Computed values

Q: What does PBE give for Ni3In2Sb2 in Cm?
A: The cell volume per atom is 18 Å³/atom.